According to DFT (r2SCAN), Ga6ZrY in P4/mmm, No. 123 has a bulk modulus K of 87 GPa.